Simulation summary

When N on O's site in amorphous In-Ga-Zn oxide (In:Ga:Zn = 3:2:1) (at an O site originally bonded to Ga at 1.89 Å, Zn at 1.94 Å, In at 2.18 Å, In at 2.49 Å) is calculated with r2SCAN (remark: a learned potential made the glass; not checked against measurements, and a related check on crystals missed; one site in one model), the reaction energy for filling the oxygen vacancy with ½N2 (charge state 0 → -1, Fermi level at the CBM, negative if favorable) is -0.03 eV and the reaction energy for filling the oxygen vacancy with ½N2 (charge state +2 → -1, Fermi level at the CBM, negative if favorable) is 0.30 eV.